{"formula": "Pt₄Si", "sg": "Cmmm", "xc": "r²SCAN", "magnetic moment per atom [μB/atom]": 0.00}
{"formula": "berndtite (tin(IV) sulfide)", "sg": "P-3m1", "xc": "r2SCAN+rVV10", "V/N [Å³/atom]": 23.1}